Calculated properties

* methylated amorphous SiO2 (a model of SiOCH), with 2.8 Si-CH3 and 1.4 OH per nm², butylphosphonic acid adsorbed, 1.45 nm² cell, gas at 10 Pa: transition-state theory on rev-vdW-DF2//r2SCAN+rVV10 (remark: not checked against measurements; one patch of a glass that a learned potential made; the slab may have a lower form) log10 of the equilibrium fractional coverage by the intact molecule, ignoring reactions (250 °C) -4.6